DFT results

When ZrCl4 (P2/c, monoclinic) is calculated with PBE+D3(BJ) (remark: doubtful), the hole mass (harmonic mean over directions) is 1.810 m_e. When ordered Mg0.5Zn0.5O (P3m1, trigonal) (+3% biaxial (11-20) strain at constant perpendicular cell length) is calculated with PBEsol, the computed band gap is 1.5 eV. Measurements on Mg0.5Zn0.5O (alloy) find a band gap of 4.5 eV (film). When Fe5ZnO8 (F-43m, cubic) is calculated with WC (remark: doubtful: it includes the strain energy of another functional's geometry), the formation energy is -1.3 eV per atom. We ran PBE on tetragonal BaTiO3 (P = 2.5 GPa) (remark: doubtful) and found that its hole mass (harmonic mean over directions) is 1.206 m_e. We ran PBEsol+U on a sheet of CrSBr and found that its largest spin moment on one atom is 3.041 μB. We ran PBEsol on cubic CoSe2 and found that its density of states within about 0.4 eV of the Fermi level is 0.716 states/eV per atom. When ordered SnS1.5Se0.5 (P2/m, monoclinic) is calculated with PBEsol+D3 (remark: doubtful: it includes the strain energy of another functional's geometry), the energy relative to the P21/m order is 0.722 meV/atom. When Zn2Cd2SeTe3 (R3m, rhombohedral) is calculated with PBE, the density is 5.439 g/cm³, the mean distance to the nearest neighbour is 2.654 Å, the lattice constant a is 4.448 Å, the lattice constant c is 43.68 Å and the mean distance from the Zn site to its 4 nearest neighbours is 2.673 Å.